According to DD-PBE0 on HSE06 geometries, the Zn_{In}–Sn_{In} pair in bixbyite In2O3 in Ia-3 (charge +1, spin 1/2, on the In site with 6 O at a mean 2.19 Å and the In site with 6 O at a mean 2.19 Å, about C1 symmetry, nucleus: In with 6 O at 2.15 to 2.19 Å, 2.17 Å from the atom with the most spin) (remark: a lower, rearranged state exists; the isotropic part lacks core polarization) has an isotropic hyperfine coupling constant a_iso for ¹¹⁵In of -118 MHz and a b(¹¹⁵In) (A∥ = a + 2b) of -3.30 MHz.